Q: What does r2SCAN give for SrZnOSe [Cmc2$_1$]?
A: The mean Bader basin volume (Sr) is 18.7 Å³, the mean Bader basin volume (Zn) is 13.2 Å³, the mean Bader basin volume (O) is 16.3 Å³ and the mean Bader basin volume (Se) is 35.9 Å³.

Q: What does r2SCAN give for Mg$_4$PtAg$_3$ [P4/mmm]?
A: The mean Bader basin volume (Mg) is 5.9 Å³, the mean Bader basin volume (Pt) is 32.9 Å³ and the mean Bader basin volume (Ag) is 27.3 Å³.

Task: estimate the r2SCAN+rVV10 result for Tl3ScS3 [P21/m].
Answer: mean Bader basin volume (Tl) 31.1 Å³, mean Bader basin volume (Sc) 10.2 Å³ and mean Bader basin volume (S) 26.4 Å³

Task: estimate the r2SCAN+rVV10 result for Tl$_2$MgBrCl$_3$ [Immm].
Answer: mean Bader basin volume (Tl) 32.8 Å³, mean Bader basin volume (Mg) 5.4 Å³, mean Bader basin volume (Br) 31.2 Å³ and mean Bader basin volume (Cl) 32.1 Å³

Q: What does r2SCAN give for Sc2Pd2Al [C2/c]?
A: The mean Bader basin volume (Sc) is 11.9 Å³, the mean Bader basin volume (Pd) is 26.3 Å³ and the mean Bader basin volume (Al) is 14.8 Å³.

Q: What does r2SCAN+rVV10 give for Ag$_2$ZnGeTe$_4$ [I$\bar{4}$2m]?
A: The mean Bader basin volume (Ag) is 24.7 Å³, the mean Bader basin volume (Zn) is 17.7 Å³, the mean Bader basin volume (Ge) is 21.1 Å³ and the mean Bader basin volume (Te) is 38.1 Å³.

Q: What does r2SCAN give for Y2Au5Al8Si2 [Cmmm]?
A: The mean Bader basin volume (Y) is 16.2 Å³, the mean Bader basin volume (Au) is 36.3 Å³, the mean Bader basin volume (Al) is 7.7 Å³ and the mean Bader basin volume (Si) is 21.1 Å³.

Q: What does r2SCAN give for Cs$_4$Ag$_3$SrF$_{12}$ [Im$\bar{3}$m]?
A: The mean Bader basin volume (Cs) is 32.4 Å³, the mean Bader basin volume (Ag) is 14.7 Å³, the mean Bader basin volume (Sr) is 15.9 Å³ and the mean Bader basin volume (F) is 14.9 Å³.

Q: What does r2SCAN+rVV10 give for C$_{13}$H$_{12}$O$_2$S$_2$ [P2$_1$]?
A: The mean Bader basin volume (C) is 9.8 Å³, the mean Bader basin volume (H) is 6.1 Å³, the mean Bader basin volume (O) is 16.5 Å³ and the mean Bader basin volume (S) is 24.4 Å³.

Task: estimate the r2SCAN result for YAgZn$_4$ [F$\bar{4}$3m].
Answer: mean Bader basin volume (Y) 15.7 Å³, mean Bader basin volume (Ag) 21.0 Å³ and mean Bader basin volume (Zn) 16.5 Å³

Q: What does r2SCAN give for Ca$_2$GaSnN [P2$_1$/m]?
A: The mean Bader basin volume (Ca) is 14.5 Å³, the mean Bader basin volume (Ga) is 20.6 Å³, the mean Bader basin volume (Sn) is 42.3 Å³ and the mean Bader basin volume (N) is 19.9 Å³.

Q: What does r2SCAN+rVV10 give for PdC10N2H10Cl4 [C2/m]?
A: The mean Bader basin volume (N) is 12.7 Å³, the mean Bader basin volume (H) is 4.7 Å³, the mean Bader basin volume (Pd) is 18.0 Å³, the mean Bader basin volume (C) is 9.6 Å³ and the mean Bader basin volume (Cl) is 29.2 Å³.

Task: estimate the r2SCAN+rVV10 result for antifluorite K$_2$ReCl$_6$.
Answer: mean Bader basin volume (K) 21.4 Å³, mean Bader basin volume (Re) 13.1 Å³ and mean Bader basin volume (Cl) 29.0 Å³

Task: estimate the r2SCAN+rVV10 result for C$_{24}$H$_{38}$Br$_2$NiO$_2$P$_2$ [P$\bar{1}$].
Answer: mean Bader basin volume (Ni) 15.6 Å³, mean Bader basin volume (H) 6.6 Å³, mean Bader basin volume (C) 10.1 Å³, mean Bader basin volume (P) 10.0 Å³, mean Bader basin volume (O) 13.9 Å³ and mean Bader basin volume (Br) 34.0 Å³

Task: estimate the r2SCAN+rVV10 result for Rb$_3$Sc$_3$ZrSe$_8$ [R$\bar{3}$m].
Answer: mean Bader basin volume (Rb) 27.8 Å³, mean Bader basin volume (Sc) 10.8 Å³, mean Bader basin volume (Zr) 13.5 Å³ and mean Bader basin volume (Se) 35.7 Å³

Task: estimate the r2SCAN+rVV10 result for Rb3Sc2TiSe6 [C2/m].
Answer: mean Bader basin volume (Rb) 26.8 Å³, mean Bader basin volume (Sc) 10.9 Å³, mean Bader basin volume (Ti) 11.2 Å³ and mean Bader basin volume (Se) 34.3 Å³